| compound | system | method | result |
|---|---|---|---|
| an isolated pair of neutral Li and Mn atoms | lowest electronic state found, spin-unrestricted | scalar-relativistic r2SCAN | ⟨S**2⟩ at r = 1.3 Å 6.20; ⟨S**2⟩ at r = 1.4 Å 6.22; ⟨S**2⟩ at r = 1.5 Å 6.23; ⟨S**2⟩ at r = 1.6 Å 6.26; ⟨S**2⟩ at r = 1.8 Å 6.35; ⟨S**2⟩ at r = 2 Å 6.46 |
| an isolated pair of neutral K and Mo atoms | lowest electronic state found, spin-unrestricted | scalar-relativistic r2SCAN | ⟨S**2⟩ at r = 2 Å 8.83; ⟨S**2⟩ at r = 2.2 Å 8.89; ⟨S**2⟩ at r = 2.4 Å 8.94; ⟨S**2⟩ at r = 2.6 Å 8.97; ⟨S**2⟩ at r = 2.8 Å 9.00; ⟨S**2⟩ at r = 3 Å 9.04 |